Task: estimate the PBEsol ΔSCF on r2SCAN geometries result for an O atom (bonded to 2 Si at 1.68 to 1.71 Å and 1 Ti at 2.54 Å; 2.3 Å from the defect's centre; 2.3 Å into the amorphous SiO2 from the electrode's outer plane) at an O vacancy (2.0 Å into the amorphous SiO2 from the electrode's outer plane) in a stack of TiN(001)/a-SiO2/TiN(001) MIM structure with 1.7 added oxygen atoms per nm² (remark: atoms' shifts narrowly missed their lab check; one small model of the interface; the shift's zero is unsure by a few tenths of an eV).
Answer: O 1s binding energy shift with respect to the average in defect-free amorphous SiO2 at 3–5.5 Å from the metal -0.20 eV, O 1s core-level shift in the initial-state approximation, referenced to the average over sites 3–5.5 Å from the metal in defect-free a-SiO2 0.60 eV and O 1s ΔBE, final-state part (ref. mean line 3–5.5 Å from the metal in defect-free a-SiO2) -0.80 eV

Q: What does PBEsol ΔSCF on r2SCAN+rVV10 geometries give for a surface Mg atom (bonded to 5 O, and to N of the adsorbate; 0.2 Å above the adsorbate-free surface's top heavy atom; one of 3 alike) beside intact adsorbed Zr(NMe2)4 on bare MgO(100) (coverage 0.71 per nm²) (remark: its lab check passed, but had no case like this; its calibration, in a metal, may not carry over)?
A: The Mg 2p3/2 binding energy (referenced to the vacuum level of the adsorbate-free surface, calibrated to one measured line) is 53.34 eV.

Task: estimate the harmonic transition-state theory on optB88-vdW//rev-vdW-DF2 result for the reaction Ni(Me-amd)2* → Ni(Me-amd)* + Me-amd* on Ni/Si-terminated NiSi(111) precovered with 2.6 H per nm² (1.54 nm² cell, Me-amd: N,N'-dimethylacetamidinate) (remark: the same calculation in rev-vdW-DF2 missed its lab check on clean surfaces' barriers; the saddle has no imaginary mode on a rigid slab; may be too fast, as any rise to the separated fragments isn't counted).
Answer: log10 of the rate constant of the forward reaction in s⁻¹ at 200 °C 9.4, log10 of the rate constant of the forward reaction in s⁻¹ at 300 °C 10.0, log10 of the rate constant of the forward reaction in s⁻¹ at 400 °C 10.4 and log₁₀ of the reaction probability per gas-surface collision at 300 °C, without blocking by the layer 0.0

Task: estimate the LAK on r2SCAN geometries result for substitutionally Cl-doped Zn2SnO4 (P4122) (6.25% of O sites, 3.1×10²¹ cm⁻³) (periodic array of neutral dopants, site beside 3 Zn and 1 Sn, at the undoped r2SCAN lattice, no spin-orbit coupling) (remark: the same calculation in HSE06 missed its lab check).
Answer: Burstein–Moss shift of the undoped host at the same electron concentration in the rigid-band approximation 1.902 eV, optical effective mass of the undoped host in the rigid-band approximation at the same electron concentration 0.575 m₀ and rigid-band unscreened plasma energy of the pristine host at equal electron density 2.72 eV